First-principles data

When the band of the bend of OH bonded to Sn (one mode per cell) at the reacting site after the step O-SnMe3* + H2O → O-SnMe2(OH)* + CH4 (earlier: SnMe4 binds at O-H and loses Me as CH4) on amorphous InGaZnO4 with a surface OH density of 6.9 nm⁻² (simulation cell of 1.2 nm²) is calculated with rev-vdW-DF2 (remark: such values missed their lab check in r2SCAN+rVV10; one small patch, and a learned potential made the glass; the product may have lower forms), the harmonic wavenumber is 1114 cm-1. We ran r²SCAN+rVV10 on rs-GaN with 8.33 cation% Cr (fully relaxed, single Ga44Cr4N48 SQS) (remark: an electronic state is unsure) and found that its volume per cation site is 18.61 Å³ and its net spin moment of the cell (from a start with parallel spins) is 12 μB. We ran r²SCAN on HSE06 geometries on Al on Si's site next to Mg on Si's site in 4H-SiC in P63mc (4H polytype, charge -1, spin 1, on the hexagonal site of Si and the quasi-cubic site of Si, about Cs symmetry, nucleus: C with 2 Si at 1.82 to 1.83 Å, 1 Al at 1.96 Å and 1 Mg at 2.13 Å, with the most spin) and found that its net spin on the atom (in its Voronoi cell) is 0.560 electrons. We ran rev-vdW-DF2 on the decomposition of surface-bound CH3CH2I to surface-bound CH2CH2I and H on Mo(110) with 1.7 coadsorbed C6H6 per nm² (A = 1.75 nm²) (remark: this method missed its lab check on clean surfaces' barriers; the clean surface's value is doubtful; the saddle is mainly another motion than the bond's breaking; a reactant or product has no intact minimum; the clean surface's cell may differ in width; further bonds break past the saddle) and found that its energy of the transition state less that on the clean surface, both relative to the gas is 0.05 eV. When the band of the Zr-O stretch of OH bonded to two Zr (mixed with the bend of OH bonded to two Zr; one mode per cell) at the reacting site after the step O-H* + MoO2Cl2 → O-MoO2Cl* + HCl on hydroxyl-covered monoclinic ZrO2(001) with 7.5 bridged OH groups per nm² (simulation cell of 1.1 nm²) is calculated with r²SCAN+rVV10 (remark: the product may have lower forms), the mean length of the stretching bonds is 2.151 Å and the Cartesian force constant between the bond's two atoms (along the bond) is 5.3 eV/Å². We ran harmonic transition-state theory on optB88-vdW//rev-vdW-DF2 on the reaction (Cp)* → cyclo[CCHCHCHCH]* + H* on Al-terminated NiAl(100) (remark: the same calculation in rev-vdW-DF2 missed its lab check on barriers; a much lower path may exist) and found that its log10 of the forward rate constant in s⁻¹ (200 °C) is -2.8, its log10 of the forward rate constant in s⁻¹ (300 °C) is 0.0, its log10 of the forward rate constant in s⁻¹ (400 °C) is 1.9 and its log10 of the backward rate constant in s⁻¹ (300 °C, per site at unit coverages) is 0.1. When the reaction Sb2(g) → Sb2* (adsorption of a growth species) on clean GaAs(001)-c(4×4)α (1.28 nm² cell) is calculated with rev-vdW-DF2//r²SCAN+rVV10 (remark: not checked against measurements), the adsorption energy (negative if bound) is -1.78 eV. We ran r²SCAN on an O atom (bonded to 4 Zn; 3.57 Å from the defect) at an O vacancy (charge +2; the missing O was bonded to 2 Ga and 1 Zn; nearest metals Ga at 2.1 Å, Zn at 2.6 Å, Zn at 3.0 Å, Ga at 3.3 Å and Zn at 3.4 Å) in amorphous ternary oxide containing gallium and zinc in a mole ratio of 1 to 5 (remark: such values missed their lab check; a learned potential made the glass) and found that its quadrupole coupling C_Q of ¹⁷O is -1.42 MHz and its field-gradient asymmetry η is 0.22. We ran r²SCAN+rVV10 on an adsorbed rhenium cluster of 4 atoms on single-layer MoSe2 (lowest-energy 2D structure, lying flat) and found that its shortest Re-Re distance within the cluster is 2.28 Å, its shortest distance to a surface Se atom is 2.44 Å, its net Bader charge on the cluster is 0.73 e, its net Hirshfeld spin moment on the cluster is 0.1 μB and its adhesion energy against the free cluster frozen in this shape (positive if bound) is 3.37 eV. We ran ωB97M-V/SMD//B3LYP-D4 on the transition state of the first step in aqueous-phase Si-N cleavage of the SiCN model compound Si(CH2SiH3)(OH)2-NHSiH3 by H3PO4 plus H3O⁺ (3 further explicit waters, etchant at 1 mol/L, its parts already together, associative path; at this point: Si-O forms) and found that its Si-N Wiberg bond order (bond to the leaving group) is 0.54, its intrinsic atomic orbital charge on the central Si is 1.77 e, its intrinsic atomic orbital charge on the leaving N is -0.93 e and its Si-O Wiberg bond order (forming bond) is 0.12. We ran r²SCAN on a Sb dopant on a Ga site in GaP (spin state with total moment 0 μB for defect charge +2 and 1 μB for defect charge +1) (remark: such barriers missed their lab check, and real ones can be far lower) and found that its Marcus capture barrier (electron capture at charge +2) is 0.79 eV, its classical capture barrier from the configuration-coordinate curves (hole capture at charge +1) is 0.24 eV and its Marcus capture barrier (hole capture at charge +1) is 0.22 eV. When an F atom (bonded to C, and to Ti of the surface; one of 2 alike) of intact adsorbed CF2 on bare C54-TiSi2(001) (coverage 0.64 per nm²) is calculated with r²SCAN on r²SCAN+rVV10 geometries (remark: the thin slab distorts; the surface is metastable, as it has a lower form; at best metastable, as a reacted form is lower), the Bader charge of F (ground state) is -0.66 e, the Bader charge of F (with the core hole, counting its charge) is -0.01 e and the adsorbate's gain of Bader electrons with the core hole (which overstates the charge transfer) is 0.67. We ran transition-state theory with Eckart tunneling on r²SCAN-D4//ωB97X-D3(BJ) on the gas-phase oxidative addition of HBr to Pt(CH3)2(CO)2 to form PtH(CH3)2Br(CO)2 (remark: the same calculation in ωB97M-V missed its lab check on rates; may be far slower at low pressure) and found that its log10 of the rate constant in cm³ molecule⁻¹ s⁻¹ (100 °C, high-pressure limit) is -26.1, its log10 of the rate constant in cm³ molecule⁻¹ s⁻¹ (200 °C, high-pressure limit) is -23.4, its log10 of the rate constant in cm³ molecule⁻¹ s⁻¹ (300 °C, high-pressure limit) is -21.6 and its log10 of the rate constant in cm³ molecule⁻¹ s⁻¹ (400 °C, high-pressure limit) is -20.3. We ran rev-vdW-DF2 on the dissociation of adsorbed SiH3CH3 into adsorbed SiH2CH3 and H on the I-covered, Si-terminated NbSi2(10-12) surface (5.2 I nm⁻²) (A = 1.53 nm²) (remark: this method missed its lab check on clean surfaces' barriers; the surface itself rearranges; an adsorbed state may be short-lived; the layer rearranges into a higher form than its reference, and a lower one may exist) and found that its activation barrier from the adsorbed reactant is 0.07 eV. We ran r²SCAN+rVV10 on wurtzite GaN alloyed with Mg and W at 25% and 8.33% of the cation sites, respectively (zero stress, one Ga32Mg12W4N48 SQS supercell, coherent switching path through the planar layered-hexagonal structure) (remark: this method missed its lab check; real films switch at far lower fields) and found that its intrinsic coercive field from the path's steepest slope (forward) is 27.8 MV/cm and its intrinsic coercive field from the path's steepest slope (backward) is 25.0 MV/cm. We ran LAK ΔSCF on r²SCAN geometries on an N atom (bonded to 6 Ti at 2.10 to 2.20 Å; 2.9 Å from the defect's centre; 4.3 Å into the electrode from the electrode's other outer plane) at O on N's site (4.3 Å into the electrode from the electrode's outer plane) in a stack of TiN(001)/monoclinic ZrO2(010)/TiN(001) capacitor with excess oxygen (5.5 atoms/nm²) (remark: atoms' shifts narrowly missed their lab check; one small model of the interface) and found that its core-level N 1s binding energy (from the Fermi level, calibrated to one measured line) is 397.07 eV and its core-level N 1s binding-energy shift (relative to the mean line inside the electrode without the defect) is -0.05 eV. When a pair made of a C dopant on an O site and a La dopant on a Hf site in monoclinic HfO2 (charge +2, spin 1/2, on the O site with 3 Hf at a mean 2.08 Å, about C1 symmetry, nucleus: O with 4 Hf at 2.10 to 2.23 Å, 2.65 Å from the atom with the most spin) is calculated with r²SCAN on HSE06 geometries (remark: in a test radical the isotropic part was over 25% off the all-electron value), the isotropic ¹⁷O hyperfine coupling a is -12.3 MHz and the axial ¹⁷O hyperfine coupling b (A∥ = a + 2b) is -3.11 MHz. We ran r²SCAN-D4/SMD//B3LYP-D4 on the wet-etch step in which aqueous F⁻ breaks the Ti-N bond of TiF3-NHTi(OH)3 (a surface cluster model of surface-oxidized titanium nitride) (3 additional explicit water molecules, 1 M etchant, pathway in which the metal first binds the incoming group) (remark: this method missed its lab check; the metal has fewer neighbors than in many solids, so may react far more easily than its film; the metal may hold too few waters; ωB97M-V's barriers on metals are below measured ones; forms with a further bridge, which can be much lower, were left out) and found that its Gibbs energy barrier at 25 °C (largest rise from the reactants or any minimum reached first) is 23.8 kJ/mol and its log10 of the Eyring rate per bond in s⁻¹ (25 °C, 1 mol/L of etchant) is 8.6. We ran G0W0@ωB97X-D3(BJ)//ωB97X-D3(BJ) on gaseous TaF4(OtBu) (name: (tert-butoxo)tetrafluorotantalum) (remark: not checked against measurements) and found that its binding energy of occupied level 19 (counted from the highest, with levels of like energy grouped) is 23.3 eV, its binding energy of occupied level 20 (counted from the highest, with levels of like energy grouped) is 25.9 eV, its binding energy of occupied level 21 (counted from the highest, with levels of like energy grouped) is 31.7 eV, its binding energy of occupied level 22 (counted from the highest, with levels of like energy grouped) is 35.7 eV and its binding energy of occupied level 23 (counted from the highest, with levels of like energy grouped) is 36.4 eV. When the reaction Al* + 3 F* + 2 Htfac(g) → AlF(tfac)2(g) + 2 HF(g) (tfac = trifluoroacetylacetonate) at the added Al atom (originally bonded to 5 F) on α-AlF3(01-12) plus one AlF3 unit (cell area 1.92 nm²) is calculated with ωB97M-V//r²SCAN+rVV10 (remark: r2SCAN+rVV10 missed its lab check on which materials etch), the overall reaction energy per atom removed is 2.16 eV. We ran r²SCAN-D4/SMD//B3LYP-D4 on the aqueous oxidation of the Si-Si bond of SiH-Si at a corner of a ten-atom cage cut from silicon and capped with H, as on a (111) face (a cluster model of silicon) by H2O2 with F⁻ (multi-step oxidation pathway, 3 extra explicit waters, 1 mol L⁻¹ pre-associated etchant) (remark: this method missed its lab check) and found that its Gibbs energy of the reactant complex relative to the separated reactants (25 °C) is 27.4 kJ/mol, its Gibbs energy of the first transition state relative to the separated reactants (Si-O forms and 2 H transfers, 25 °C) is 73.1 kJ/mol, its Gibbs energy of the intermediate relative to the separated reactants (with the bond whole, 25 °C) is 63.9 kJ/mol, its Gibbs energy of the second transition state relative to the separated reactants (Si-O forms, Si-Si breaks, O-O breaks and 4 H transfers, 25 °C) is 63.9 kJ/mol and its Gibbs energy of the product complex relative to the separated reactants (25 °C) is -420.6 kJ/mol. We ran harmonic transition-state theory on RPBE//rev-vdW-DF2 on N2O* → N2* + O* on acac-precovered Ir(111) (3.1 acac/nm²) (1.61 nm² cell, acac: acetylacetonate) (remark: the layer rearranges into a lower form than its reference; the layer has a lower arrangement that the search missed; the search may have missed a lower arrangement of the layer) and found that its log10 of the backward rate constant in s⁻¹ (300 °C, per site at unit coverages) is -0.7. When an O atom (bonded to 3 In; 2.84 Å from the defect) at an O vacancy holding two H (charge 0; as two H on metals; the missing O was bonded to 4 In; nearest metals In at 2.0 Å, In at 2.2 Å, In at 2.3 Å, In at 2.4 Å and In at 3.3 Å) in amorphous In2O3 (a-In2O3) is calculated with HSE06 on r²SCAN geometries (remark: such values missed their lab check; a learned potential made the glass), the quadrupole coupling C_Q of ¹⁷O is 5.26 MHz. We ran LC-ωPBE-D3(BJ)/SMD//B3LYP-D4 on the aqueous cleavage of the Ti-N bond of Ti(OH)3-NH2 (a cluster model of the oxidised surface of a nitride of Ti) by H3PO4 (3 further explicit waters, etchant at 1 mol/L, a path on which the metal first binds the new group) (remark: this method missed its lab check; the metal has fewer neighbors than in many solids, so may react far more easily than its film; the metal may hold too few waters; ωB97M-V's barriers on metals are below measured ones) and found that its Gibbs energy barrier at 25 °C (largest rise from the reactants or any minimum reached first) is 47.2 kJ/mol and its log10 of the Eyring rate per bond in s⁻¹ (25 °C, 1 mol/L of etchant) is 4.5.